According to HSE06+D3, BeCN$_{2}$ in R3m has a volume of 8.8 Å³/atom.